rMS-RPBEl gives substitutional Mo on the Nb site (7-fold site) in Nb5Se4 (I4/m) (1 in 15) (remark: doubtful: it includes the strain energy of another functional's geometry) a substitution energy E_sub of 1.13 eV. optB88-vdW gives substitutional Pb on the Sb site in Hf6IrSb2 (P31m) (1 in 6) (remark: doubtful: it includes the strain energy of another functional's geometry) a substitution energy E_sub of 1.40 eV. r²SCAN+D3(BJ) gives Ta substituting for Ge (6-fold site) in titanite-type CaGe2O5 (C2/c) (1 in 8) a substitution energy E_sub of -2.43 eV. GGA-PBEsol predicts that substitutional Fe on the Rh site (14-fold site) in Mg5Rh4Bi (P4/mmm) (1 in 16) has a substitution energy E_sub of 1.21 eV. r²SCAN+SOC predicts that substitutional Pb on the As site (next to 6 Hf) in Hf3ZrBi2As2 (P3m1) (1 in 8) (remark: doubtful: it includes the strain energy of another functional's geometry) has a substitution energy E_sub of 2.68 eV. r²SCAN predicts that substitutional Pd on the Sn site in fluorite-type PtSn2 (1 in 16) (remark: doubtful) has a substitution energy E_sub of -0.03 eV. r²SCAN gives substitutional Ni on the Pt site in L12 MnPt3 (1 in 24) (remark: doubtful: it includes the strain energy of another functional's geometry) a substitution energy E_sub of 0.30 eV. HSE predicts that substitutional Al on the Ga site (4-fold site) in Ba2Au4ZnGa3 (C222) (1 in 9) has a substitution energy E_sub of -0.02 eV.